Simulation summary

Compound & Symmetry & Method & Shear modulus [GPa] & Elastic modulus (E) [GPa] \\
\hline
InAu$_{3}$ & Pmmn & GGA-PBEsol & 23 & 67 \\
TiSc$_{2}$O$_{5}$ & Pnma & r2SCAN meta-GGA & 74 & 196 \\
ScAg5 & P-62m & r2SCAN meta-GGA & 30 & 82 \\
ZrNbRh6 & P63/mmc & r2SCAN meta-GGA & 129 & 330 \\
MnSnF6 & R-3 & r²SCAN+rVV10 & 23 & 54 \\
Mo$_{5}$SrO$_{8}$ & P2$_{1}$/c & r2SCAN meta-GGA & 96 & 245 \\
MgBaGe & P4/nmm & r²SCAN+rVV10 & 25 & 62 \\
NbTiSbO$_{6}$ & Cc & r2SCAN meta-GGA & 62 & 157 \\
InZnBa & C2/m & r2SCAN meta-GGA & 13 & 32 \\
GaNdSrO$_{4}$ & I4mm & r2SCAN meta-GGA & 87 & 220 \\
Ti$_{2}$GeO$_{6}$ & P4$_{2}$/mnm & r²SCAN+U+rVV10 & 127 & 324 \\
Fe$_{21}$Mn$_{2}$B$_{6}$ & Fm$\bar{3}$m & r2SCAN meta-GGA & 82 & 210 \\